- monoclinic Ca7Ag16CuTe16 (space group Cm, #8): HSEsol density 6.46 g/cm³, energy above competing phases 19 meV/atom
- rhombohedral Sc2In2N (space group R-3m, #166): DFT (r2SCAN) density 5.83 g/cm³, energy above competing phases 105 meV/atom, cohesive energy 4.58 eV/atom, states at Fermi level 0.57 per eV per atom